Calculated properties

Crystal  Space group  Theory  Remark  Result
Y$_2$CoSnO$_6$  Ibca  r2SCAN+U+rVV10  -  formation enthalpy -2.8 eV/atom
TiF$_4$ (titanium tetrafluoride)  P2$_1$2$_1$2$_1$  r2SCAN+U+rVV10  -  theoretical electronic band gap 5.0 eV
K$_2$TlInO$_4$  R$\bar{3}$m  HSE06  -  theoretical electronic band gap 2.6 eV
BeCN$_2$  Pna2$_1$  r2SCAN  -  theoretical electronic band gap 6.0 eV
ZrMn$_2$CoIr$_4$Ga$_2$  P4/mmm  r2SCAN  -  net magnetization 0.9 Bohr magnetons per atom
ordered Cs$_{0.8}$Rb$_{0.2}$Au  Cmcm  HSE06  -  theoretical electronic band gap 0.3 eV
zinc-blende beryllium selenide  F$\bar{4}$3m  r2SCAN  -  formation enthalpy -0.9 eV/atom
TaNiB  Cmcm  r2SCAN  -  G 165 GPa; modulus of elasticity 412 GPa
FeIn2Se3S  P1  r2SCAN+rVV10  -  maximum magnetic moment on an individual atom 3.29 Bohr magnetons; magnetisation μ$_{0M}$ 0.00 T; ferromagnetic stabilization energy relative to the lowest competing magnetic order -6 meV per magnetic atom
Co2Zn3Sb4  P-1  r2SCAN+rVV10  -  theoretical electronic band gap 0.0 eV
CrFeB$_8$  P2$_1$/c  r2SCAN  -  mass density 4.42 g cm⁻³; energy relative to the most stable decomposition products 17 meV/atom; cohesive energy E$_c$ 5.94 eV/atom; total DOS at the Fermi energy 0.11 per eV per atom
C14 TiMn$_2$  -  linear response in PBEsol  -  total EPC strength 0.90
TiMnAuP  P4/nmm  r2SCAN+rVV10  the magnetic order is undecided  maximum magnetic moment on an individual atom 4.20 Bohr magnetons; magnetisation μ$_{0M}$ 0.15 T; absolute value of the spin polarization at E$_F$ 37 %; ferromagnetic stabilization energy relative to the lowest competing magnetic order -4 meV per magnetic atom
CuSc$_2$O$_4$  P2$_1$/c  r2SCAN+rVV10  -  cell volume per atom 11 A^3/atom
Cu$_2$FeAlS$_4$  I$\bar{4}$2m  HSE06  -  theoretical lowest direct bandgap 1.41 eV
Mg$_2$ZrCr  P4/nmm  r2SCAN  -  maximum magnetic moment on an individual atom 3.14 Bohr magnetons; magnetisation μ$_{0M}$ 0.00 T; absolute value of the spin polarization at E$_F$ 0.00 %